* FrMoF4 (space group P4/mbm): hybrid DFT (HSE06) theoretical VBM–CBM gap 3.63 eV
* Sc4GaPSe2 (space group P2/m): DFT (r2SCAN) L* 68, colour parameter a* 2, color parameter b* 4, chroma (C*_ab) 4